Calculated properties

According to PBEsol on r2SCAN+rVV10 geometries, Hf-substituted perovskite SrTiO3 (1 Hf on Ti sites per 4 formula units) ((110) film clamped to the lattice of SrRuO3, space group P1, pseudocubic axes a ≤ b) (remark: not checked against measurements; for one orientation of the dopants) has a ⟨Z*_aa⟩ of Ti of 6.60 e, a mean Ti BEC along b of 6.64 e, an average dynamical effective charge of titanium in the c direction of 6.71 e, a ⟨Z*_aa⟩ of O of -3.03 e, a mean O BEC along b of -3.04 e and an average dynamical effective charge of oxygen in the c direction of -3.08 e. At the PBEsol on r2SCAN+rVV10 geometries level, the rutile phase of TiO2 ((001) film strained 50% of the way to the lattice of IrO2, space group P42/mnm, the ideal rutile cell's axes a ≤ b) (remark: not checked against measurements) shows a ⟨Z*_aa⟩ of Ti of 6.43 e, a mean Ti BEC along b of 6.43 e, an average dynamical effective charge of titanium in the c direction of 7.58 e, a ⟨Z*_aa⟩ of O of -3.21 e, a mean O BEC along b of -3.21 e and an average dynamical effective charge of oxygen in the c direction of -3.79 e. According to PBEsol on r2SCAN+rVV10 geometries, TiO2 anatase (stress-free, space group I41/amd, the ideal anatase cell's axes a ≤ b) (remark: not checked against measurements) has a ⟨Z*_aa⟩ of Ti of 6.56 e, a mean Ti BEC along b of 6.56 e, an average dynamical effective charge of titanium in the c direction of 5.73 e, a ⟨Z*_aa⟩ of O of -3.28 e, a mean O BEC along b of -3.28 e and an average dynamical effective charge of oxygen in the c direction of -2.86 e. At the PBEsol on r2SCAN+rVV10 geometries level, Si-doped rutile TiO2 (1 Si replacing Ti in 8 formula units) ((101) film clamped to the lattice of IrO2, space group P-1, the ideal rutile cell's axes) (remark: not checked against measurements) shows a ⟨Z*_aa⟩ of Ti of 6.02 e, a mean Ti BEC along b of 5.78 e, an average dynamical effective charge of titanium in the c direction of 7.22 e, a ⟨Z*_aa⟩ of Si of 4.77 e, a mean Si BEC along b of 4.64 e and an average dynamical effective charge of silicon in the c direction of 5.33 e. According to PBEsol on r2SCAN+rVV10 geometries, rutile-phase TiO2 containing 2 Ca in place of Ti and 2 vacant O sites per 8 formula units (lowest arrangement found, stress-free, space group Ima2, the ideal rutile cell's axes a ≤ b) (remark: not checked against measurements; the rutile cell is probably only metastable; the rutile cell is partly reconstructed) has a ⟨Z*_aa⟩ of Ti of 4.90 e, a mean Ti BEC along b of 4.90 e, an average dynamical effective charge of titanium in the c direction of 5.76 e, a ⟨Z*_aa⟩ of Ca of 2.55 e, a mean Ca BEC along b of 2.55 e and an average dynamical effective charge of calcium in the c direction of 2.45 e. According to PBEsol on r2SCAN+rVV10 geometries, Zr-substituted perovskite SrTiO3 (1 Zr on Ti sites per 4 formula units) (stress-free, space group P1, pseudocubic axes a ≤ b ≤ c) (remark: not checked against measurements; its symmetry isn't settled) has a ⟨Z*_aa⟩ of Ti of 6.76 e, a mean Ti BEC along b of 6.75 e, an average dynamical effective charge of titanium in the c direction of 6.20 e, a ⟨Z*_aa⟩ of O of -3.06 e, a mean O BEC along b of -3.06 e and an average dynamical effective charge of oxygen in the c direction of -2.97 e. According to PBEsol on r2SCAN+rVV10 geometries, a rutile cell of 16 TiO2 formula units with 1 Ti replaced with Ga and 1 H inserted interstitially (lowest arrangement found, stress-free, space group P1, the ideal rutile cell's axes a ≤ b) (remark: not checked against measurements; the rutile cell can't hold a distortion that may lower it) has a ⟨Z*_aa⟩ of Ti of 5.94 e, a mean Ti BEC along b of 6.06 e, an average dynamical effective charge of titanium in the c direction of 7.38 e, a ⟨Z*_aa⟩ of Ga of 3.98 e, a mean Ga BEC along b of 3.91 e and an average dynamical effective charge of gallium in the c direction of 4.07 e. At the PBEsol on r2SCAN+rVV10 geometries level, anatase TiO2 with 1 In for Ti and 1 F for O in 8 formula units (lowest arrangement found, stress-free, space group Cmm2, the ideal anatase cell's axes a ≤ b) (remark: not checked against measurements) shows a ⟨Z*_aa⟩ of Ti of 6.08 e, a mean Ti BEC along b of 6.48 e, an average dynamical effective charge of titanium in the c direction of 5.57 e, a ⟨Z*_aa⟩ of In of 3.51 e, a mean In BEC along b of 3.65 e and an average dynamical effective charge of indium in the c direction of 4.11 e. According to PBEsol on r2SCAN+rVV10 geometries, (W, N) co-doped anatase TiO2 (1 W_Ti + 2 N_O in 8 f.u.) (lowest arrangement found, stress-free, space group Cm, the ideal anatase cell's axes a ≤ b) (remark: not checked against measurements) has a ⟨Z*_aa⟩ of Ti of 6.59 e, a mean Ti BEC along b of 6.44 e, an average dynamical effective charge of titanium in the c direction of 5.72 e, a ⟨Z*_aa⟩ of W of 6.29 e, a mean W BEC along b of 6.57 e and an average dynamical effective charge of tungsten in the c direction of 6.01 e. At the PBEsol on r2SCAN+rVV10 geometries level, a coherent rutile TiO2/ZrO2 multilayer with periodic (100) stacking (5 and 1 cation planes in turn, stress-free, space group P2, the ideal rutile cell's axes) (remark: not checked against measurements; the rutile cell can't hold a distortion that may lower it) shows a ⟨Z*_aa⟩ of Ti of 6.00 e, a mean Ti BEC along b of 6.25 e, an average dynamical effective charge of titanium in the c direction of 7.40 e, a ⟨Z*_aa⟩ of Zr of 7.00 e, a mean Zr BEC along b of 5.89 e and an average dynamical effective charge of zirconium in the c direction of 6.38 e. At the PBEsol on r2SCAN+rVV10 geometries level, rutile-phase TiO2 containing 2 Sr in place of Ti and 2 vacant O sites per 8 formula units (lowest arrangement found, stress-free, space group P1, the ideal rutile cell's axes a ≤ b) (remark: not checked against measurements; the rutile cell is probably only metastable; the rutile cell is partly reconstructed; functionals give different forms of the rutile cell) shows a ⟨Z*_aa⟩ of Ti of 4.34 e, a mean Ti BEC along b of 4.98 e, an average dynamical effective charge of titanium in the c direction of 5.23 e, a ⟨Z*_aa⟩ of Sr of 2.78 e, a mean Sr BEC along b of 2.62 e and an average dynamical effective charge of strontium in the c direction of 2.55 e. According to PBEsol on r2SCAN+rVV10 geometries, rutile TiO2 with 1 Ge for Ti in 8 formula units ((001) film at -2% biaxial strain, space group C2/m, the ideal rutile cell's axes a ≤ b) (remark: not checked against measurements) has a ⟨Z*_aa⟩ of Ti of 6.32 e, a mean Ti BEC along b of 6.32 e, an average dynamical effective charge of titanium in the c direction of 7.32 e, a ⟨Z*_aa⟩ of Ge of 4.91 e, a mean Ge BEC along b of 4.91 e and an average dynamical effective charge of germanium in the c direction of 5.36 e. At the PBEsol on r2SCAN+rVV10 geometries level, a (001) superlattice of perovskite SrTiO3 and LaAlO3 (3 and 1 cation planes in turn, stress-free, space group P4bm, pseudocubic axes a ≤ b) (remark: not checked against measurements) shows a ⟨Z*_aa⟩ of Ti of 7.05 e, a mean Ti BEC along b of 7.05 e, an average dynamical effective charge of titanium in the c direction of 5.93 e, a ⟨Z*_aa⟩ of Al of 2.97 e, a mean Al BEC along b of 2.97 e and an average dynamical effective charge of aluminum in the c direction of 4.13 e. At the PBEsol on r2SCAN+rVV10 geometries level, rutile TiO2 with 1 Sn for Ti in 8 formula units ((110) film at +2% biaxial strain, space group Cm, the ideal rutile cell's axes a ≤ b) (remark: not checked against measurements) shows a ⟨Z*_aa⟩ of Ti of 5.71 e, a mean Ti BEC along b of 5.71 e, an average dynamical effective charge of titanium in the c direction of 7.08 e, a ⟨Z*_aa⟩ of Sn of 4.76 e, a mean Sn BEC along b of 4.76 e and an average dynamical effective charge of tin in the c direction of 5.17 e. At the PBEsol on r2SCAN+rVV10 geometries level, (Y, F) co-doped anatase TiO2 (2 Y_Ti + 2 F_O in 8 f.u.) (lowest arrangement found, stress-free, space group P-1, the ideal anatase cell's axes a ≤ b) (remark: not checked against measurements; the anatase cell is partly reconstructed) shows a ⟨Z*_aa⟩ of Ti of 5.73 e, a mean Ti BEC along b of 6.02 e, an average dynamical effective charge of titanium in the c direction of 5.55 e, a ⟨Z*_aa⟩ of Y of 3.92 e, a mean Y BEC along b of 4.28 e and an average dynamical effective charge of yttrium in the c direction of 4.03 e. At the PBEsol on r2SCAN+rVV10 geometries level, a coherent rutile TiO2/ZrO2 multilayer with periodic (110) stacking (3 and 1 cation planes in turn, stress-free, space group Pm, the ideal rutile cell's axes a ≤ b) (remark: not checked against measurements; the rutile cell can't hold a distortion that may lower it; functionals give different space groups) shows a ⟨Z*_aa⟩ of Ti of 5.40 e, a mean Ti BEC along b of 5.40 e, an average dynamical effective charge of titanium in the c direction of 7.11 e, a ⟨Z*_aa⟩ of Zr of 6.20 e, a mean Zr BEC along b of 6.20 e and an average dynamical effective charge of zirconium in the c direction of 6.38 e.